DFT results

BEEF-vdW gives Sr<sub>3</sub>Ca<sub>3</sub>Zn<sub>2</sub> in Pmmm (periodic 1/1 multilayer) (remark: doubtful: it includes the strain energy of another functional's geometry) an enthalpy of formation of -0.11 eV/atom.